Task: estimate the PBEsol ΔSCF on r2SCAN+rVV10 geometries result for an Al atom (bonded to 3 C, and to O of the surface) of intact adsorbed Al2Me6 on hydroxylated α-Al2O3(0001) slab carrying 15.3 bridging OH groups per square nanometer of surface (surface coverage 0.73 nm⁻²) (remark: its lab check passed, but had no case like this; partly dissociated, with a bond stretched by over 18%; its calibration, in a metal, may not carry over).
Answer: core-level Al 2p3/2 binding energy (from the vacuum level of the adsorbate-free surface, calibrated to one measured line) 77.10 eV

Q: What does PBEsol ΔSCF on r2SCAN+rVV10 geometries give for a surface Al atom (bonded to 9 Al, and to F of the adsorbate; 0.2 Å above the adsorbate-free surface's top heavy atom; one of 2 alike) beside the adsorbed product of the step WF5* → WF4* + F* (earlier: WF6 dissociates at its bond to F) on clean (111) surface of aluminum (surface coverage 0.91 nm⁻²) (remark: its lab check passed, but had no case like this; not fully relaxed in its magnetic state; may be in another magnetic state; the product may have lower forms)?
A: The core-level Al 2p3/2 binding energy (from the Fermi level, calibrated to one measured line) is 73.27 eV and the core-level Al 2p3/2 binding-energy shift (relative to the substrate's own line) is 0.63 eV.